Simulation summary

## MoWSe₄ in P6̄m2
r2SCAN+D4 results
formation energy per atom: -0.66 eV/atom

## Au₃Cs₃Se₄ in C2/m
r2SCAN+rVV10 results
formation energy per atom: -0.71 eV/atom

## Nb2ReOs in Fm-3m
PBE0 results
mass per unit volume: 14.64 g/cm3

## Li2MgH4 in Cmmm
r2SCAN meta-GGA results
mass per unit volume: 0.99 g/cm3
formation energy ΔE_cp relative to the most competing phases: 38 meV atom⁻¹
cohesive energy: 2.37 eV/atom

## Pb₂RaF₆ in Immm
HSE06 hybrid DFT results
formation energy per atom: -2.89 eV/atom

## CrScB₄ in Cmmm
r2SCAN meta-GGA results
mass per unit volume: 4.32 g/cm3
formation energy ΔE_cp relative to the most competing phases: 8 meV atom⁻¹
cohesive energy: 6.11 eV/atom
density of states at the Fermi level: 0.05 per eV per atom

## TaIr in P4/mmm
PBEsol, quasi-harmonic to first order results
PBEsol coefficient of linear thermal expansion (CLTE) at 300 K, averaged over the three axes: 7.0 ppm/°C
PBEsol mean coefficient of linear thermal expansion (CLTE) between 300 and 1000 K: 7.2 ppm/°C
mode-averaged Grüneisen parameter at 300 K calculated with the PBEsol functional: 2.37

## PdGeS₃ in C2/m
r2SCAN+rVV10 results
formation energy per atom: -0.43 eV/atom

## ZnRu₂Nb in Fm3̄m
anisotropic Eliashberg theory in r2SCAN results
anisotropic Eliashberg T_c (r2SCAN): 1.5 K

## Al₁₆Pd₉ in Fm3̄m
r2SCAN meta-GGA results
magnetic moment per atom: 0.00 μB per atom

## MoNaF₆ in C2/m
r2SCAN+U results
remark: the magnetic order is undecided
magnetic moment per atom: 0.12 μB per atom

## Ni₂SbTe in P6̄m2
r2SCAN+rVV10, from the optical spectrum results
free-carrier plasma frequency ω_p: 5.47 eV

## LiNaAs₂S₄ in Pc
r2SCAN meta-GGA results
magnetic moment per atom: 0.00 μB per atom

## Al₈CuPt₃ in R3̄m, wavelength: 532, thickness: 10
r2SCAN, for the best-conducting or the mean polarisation results
remark: above a zero of ε1 at 2.97 eV that is too damped to count
first plasmon energy E_p (best-conducting or mean polarisation): 17.89 eV

## PtSrN in I4/mmm
r2SCAN meta-GGA results
mass per unit volume: 8.56 g/cm3
formation energy ΔE_cp relative to the most competing phases: 135 meV atom⁻¹
cohesive energy: 4.78 eV/atom
density of states at the Fermi level: 0.35 per eV per atom

## SrS2 in I4/mcm
r2SCAN meta-GGA results
mass per unit volume: 3.49 g/cm3
formation energy ΔE_cp relative to the most competing phases: 22 meV atom⁻¹
cohesive energy: 4.19 eV/atom

## YCo2B2 in I4/mmm
r2SCAN meta-GGA results
300 K resistivity of 8-nm-wide square nanowires calculated with the r²SCAN functional: 21.7 micro-ohm cm

## AlLu₂Si₂ in Immm
r2SCAN meta-GGA results
mass per unit volume: 7.62 g/cm3
formation energy ΔE_cp relative to the most competing phases: -17 meV atom⁻¹
cohesive energy: 5.05 eV/atom
density of states at the Fermi level: 0.44 per eV per atom

## ReMo₂ in I4/mmm
r2SCAN meta-GGA results
volume: 15.3 A^3/atom

## AuLa₃ in P4/mmm
r2SCAN meta-GGA results
mass per unit volume: 8.01 g/cm3
formation energy ΔE_cp relative to the most competing phases: 68 meV atom⁻¹
cohesive energy: 4.21 eV/atom
density of states at the Fermi level: 1.23 per eV per atom

## Sr3TlN in Pm-3m
r2SCAN meta-GGA results
solar-weighted absorptance of a planar surface: 66 %
negative of the ratio of the real to the imaginary part of the permittivity at 633 nm: 0.00
reflectance (633 nm): 25 %

## LiFe2Al3 in Pmmm
r2SCAN meta-GGA results
maximum local magnetic moment: 1.99 μB
J_s: 0.00 T
spin polarization ratio at the Fermi energy (absolute value): 0.0 %
energy advantage of parallel spin alignment over the best alternative arrangement: -44.9 meV per magnetic atom

## AuNaTe in Pmma
r2SCAN meta-GGA results
remark: without LO-TO splitting
highest phonon wavenumber at q = 0 (without LO–TO splitting): 194 cm^-1

## Y₂NaPS₂ in P3̄m1, carriers: holes, per-atom: 0.1
r2SCAN meta-GGA results
superconducting critical temperature T_c at a hole concentration of 0.1 per atom in r2SCAN: 0.0 K
r2SCAN superconducting transition temperature from anisotropic theory with 0.1 holes per atom: 0.0 K
r2SCAN electron-phonon coupling constant λ at a doping of 0.1 holes per atom: 0.21
logarithmic average phonon frequency ω_log at 0.1 holes per atom in r2SCAN: 16.9 meV